Simulation summary

Formula, Space group, System, Functional, Remark, Result
cubic GaSb, F-43m, "Sb recoil, 4 Ga nearest neighbours, 144-atom supercell at 0 K, initial velocity ~3° from [111] and 68° from the vector to one of those neighbours, aimed to miss the Ga atom 4.5 Å ahead by 2.3 Å", r2SCAN molecular dynamics, -, greatest kinetic energy of any other atom (after a recoil of 14.3 eV) 0.7 eV
InGaZnO4, -, "recoiling O atom, layered, Ga/Zn-ordered structure, axes b < a < c, bonded to 3 In and 1 Zn, 182-atom cell at 0 K, kicked along [-0.74 1 -0.52], 51° from pointing at a bonded neighbour, on a line that passes 0.7 Å from the Ga atom 3.8 Å ahead", r2SCAN molecular dynamics, -, greatest kinetic energy of any other atom (after a recoil of 11.9 eV) 1.0 eV; greatest kinetic energy of any other atom (after a recoil of 14.3 eV) 0.8 eV; greatest kinetic energy of any other atom (after a recoil of 15.7 eV) 1.0 eV
WS2, -, "recoiling W atom, 2H polytype, bonded to 6 S, 150-atom cell at 0 K, at r2SCAN+rVV10's lattice, kicked about 3° off [10-10], 65° from pointing at a bonded neighbour, on a line that passes 1.4 Å from the W atom 2.8 Å ahead", r2SCAN molecular dynamics, -, greatest kinetic energy of any other atom (after a recoil of 88.7 eV) 19.0 eV; greatest kinetic energy of any other atom (after a recoil of 106 eV) 31.2 eV
BN, -, "N recoil, h-BN structure, bonded to 3 B, 192-atom cell, 0 K, r2SCAN+rVV10 lattice parameters, PKA direction [1 -0.27 -0.73 -0.74] in four-index notation, 64° off-bond, 0.7 Å impact parameter on the B atom 4.0 Å ahead", r2SCAN molecular dynamics, -, greatest kinetic energy of any other atom (after a recoil of 29.7 eV) 3.1 eV
SiO2, -, "O recoil, α-quartz structure, PKA coordinated by 2 Si, 180-atom supercell, T = 0 K, recoil directed toward a bonded neighbor ~3° off that bond axis, 3° from the direction to a bonded atom and 71° from the c axis, impact parameter 0.1 Å to the Si atom 1.6 Å ahead", r2SCAN molecular dynamics, the pseudopotentials are a few % off in the closest collision, greatest kinetic energy of any other atom (after a recoil of 46.9 eV) 34.2 eV; greatest kinetic energy of any other atom (after a recoil of 51.4 eV) 37.9 eV